Calculated properties

Bi₅Fe₂O₁₂ [No. 12] / r2SCAN+U / hull distance 56 meV atom⁻¹ / density 8.66 g/cm³ / energy of formation including the spin-orbit interaction -1.199 eV/atom
Ti₃TaO₈ [No. 3] / r2SCAN / cohesive energy including spin-orbit coupling 6.92 eV/atom
RbTi₂Br₉ [No. 13], O_Br, 2f site at (0.5, 0.46, 0.25) / r2SCAN+rVV10 with HSE06 band edges / acceptor ionization energy (0/-1) 1.16 eV / (0/-1) defect level below the bottom of the conduction band 1.53 eV
AlVSbO₆(100) [No. 102], terminated by 3 O over AlVSb / r2SCAN+U / surface energy σ 1.37 J m-2
CoGa4 [Im-3m], (110) surface, ending in half a plane of Ga over CoGa2 / r2SCAN / surface relaxation Δz of the outer Ga atoms (relative to the slab center, outward positive) -0.77 Å
Ti8Al4CO3 [P-3m1], (0001) surface, ending in half a plane of O over Ti, Al, Ti, O, Ti, Al and Ti / r2SCAN / surface relaxation Δz of the outer O atoms (relative to the slab center, outward positive) -0.26 Å
yttrium molybdate (Y₂Mo₃O₁₂) [No. 113], Yᵢ, at the defect's most favorable μ limit / r2SCAN with HSE06 band edges / defect formation enthalpy with the Fermi energy at midgap 0.23 eV
beta-silicon nitride, (O_N + Oᵢ) complex / r2SCAN / binding energy of the complex (> 0 is attractive) for (O_N–Oᵢ)× formed from O_N• + Oᵢ′ 2.26 eV
Al₅As₃S₃ [No. 25], N_S, 2h position, fractional coordinates 0.5, 0.34, 0.27 / r2SCAN with HSE06 band edges (remark: further charges may be stable) / luminescence band width at 300 K for capture of an electron by the defect with charge 0 0.51 eV
monoclinic Pt₃Si(110), terminated by Pt over Pt₂Si / r2SCAN / work function 5.42 eV
α-quartz silicon dioxide, (B_Si + Hᵢ) complex / PBE0 / binding energy of the complex (> 0 is attractive) for (B_Si–Hᵢ)• formed from B_Si× + Hᵢ• 0.48 eV / binding energy of the complex (> 0 is attractive) for (B_Si–Hᵢ)× formed from B_Si′ + Hᵢ• 2.28 eV
germanium-I, Vac_Ge / r2SCAN with HSE06 band edges (remark: In silicon so small a cell misses the pairing of the vacancy's bonds, so +1 comes out stable, which it isn't, and in r2SCAN the levels were 0.4 eV off) / acceptor ionization energy (0/-1) 0.14 eV / (0/-1) defect level below the bottom of the conduction band 0.63 eV / (-1/-2) defect level above the top of the valence band 0.31 eV / (-1/-2) defect level below the bottom of the conduction band 0.46 eV / (-2/-3) defect level above the top of the valence band 0.42 eV / (-2/-3) defect level below the bottom of the conduction band 0.34 eV
Cu₅Sc₅O₁₃ [No. 1], Vac_O×, 1a site (0.9, 0.05, 0.8), O-rich conditions / r2SCAN / ΔE_f without atomic relaxation 2.01 eV / change in net magnetic moment 2 Bohr magnetons
AgSnO(AsO₄) [No. 15], Hᵢ / HSE06 / (+1/0) defect level above the top of the valence band 2.25 eV / donor ionization energy (+1/0) 0.04 eV
rock-salt calcia(210) [No. 225], terminated by a half layer of CaO over CaO, from the bulk band edges / r2SCAN / valence band maximum below the vacuum level 4.38 eV
Na₃NiH₅(111) [No. 63], terminated by Na over Na and 2 H, from the bulk band edges / HSE06 / conduction band minimum below the vacuum level 1.42 eV
Sr₂ZnF₆(011) [No. 64], terminated by ZnF₂ (out of Zn₂F₆) over a half layer of Sr, 3 F, a half layer of Sr and Zn₂F₆, from the bulk band edges / HSE06 / conduction band minimum below the vacuum level 0.74 eV
Sr₂InTaO₆ [No. 87], La_Sr, at the defect's most favorable μ limit / r2SCAN with HSE06 band edges (remark: further charges may be stable; The perfect crystal gains by a distortion that a defect or a carrier set off in another calculation, so it is probably unstable at 0 K, and these numbers are for the undistorted form) / defect formation enthalpy with the Fermi energy at midgap -0.37 eV
ScZr2N3 [P-3m1], (10-11) surface, ending in half a plane of N over Zr, N and Sc / r2SCAN / scalar surface stress ½ Tr f (positive if tensile) 1.7 N/m
ordered Hg₀.₂₅Zn₀.₇₅Se(110) [No. 31], terminated by HgSe over ZnSe / r2SCAN+rVV10 / surface energy σ 0.43 J m-2
SrTi₂O₅(100) [No. 63], terminated by SrTi₂O₅ over SrTi₂O₅, from the bulk band edges / r2SCAN / valence band maximum below the vacuum level 5.70 eV
LuCu₂O₄(111̄) [No. 15], terminated by O over O and 3 Cu, from the bulk band edges / HSE06 / conduction band minimum below the vacuum level 6.56 eV
příbramite (copper antimony diselenide) [No. 62] / r2SCAN+rVV10 with HSE06 band edges / p-type limit of E_F − E_V -0.23 eV / n-type doping limit below the CBM 0.51 eV
BaSiN₂ [No. 64], Ce_Ba / r2SCAN with HSE06 band edges / emission FWHM at 300 K for hole capture in charge state 0 0.46 eV
gahnite (zinc aluminate), Vac_Al, at the defect's most favorable μ limit / r2SCAN with HSE06 band edges / E_f(q = +1, E_F = E_VBM) 5.75 eV / E_f(q = -2, E_F = E_VBM) 9.48 eV / E_f(q = -3, E_F = E_VBM) 12.45 eV
IGZO (InGaZnO₄) [No. 10], (F_O + Fᵢ) complex, ordered arrangement of the alloy atoms / HSE06 (remark: shallow levels aren't counted) / highest stable q 2 e / lowest stable net charge 0 e
Al₀.₂₅Tb₀.₇₅B₂ [No. 191], random solid solution / r2SCAN / energy of mixing 24.3 meV atom⁻¹ / interaction parameter Ω 0.389 eV per shared site / density 6.97 g/cm³ / volume expansion relative to Vegard's rule 4.2 %
CsMnF₄(001) [No. 85], terminated by a half layer of Cs over Cs / r2SCAN+U / height of occupied surface states above the valence-band maximum (VBM) 0.10 eV / scalar surface stress ½ Tr f (positive if tensile) -0.8 N/m
Nb₅Si₃B(101̄1) [No. 193], terminated by Nb₂B over NbSi / r2SCAN / work function 3.96 eV
KReO₂F₄ [No. 113] / r2SCAN+rVV10 / Re–O nearest-neighbor distance 1.68 Å / Re–F nearest-neighbor distance 1.87 Å / K–F nearest-neighbor distance 2.55 Å
α-stannous oxide [No. 129], (F_O + Vac_O) complex / r2SCAN / binding energy of the complex (> 0 is attractive) for (F_O–Vac_O)••• formed from F_O• + Vac_O•• -0.22 eV / binding energy of the complex (> 0 is attractive) for (F_O–Vac_O)• formed from F_O• + Vac_O× -0.01 eV
alpha-zirconium tungstate, Cl_O, 4a site at x = 0.48, y = 0.48, z = 0.48, growth conditions giving the lowest defect formation energy / r2SCAN with HSE06 band edges (remark: further charges may be stable) / E_f(q = +1, E_F = E_VBM) -2.87 eV / E_f(q = 0, E_F = E_VBM) 1.01 eV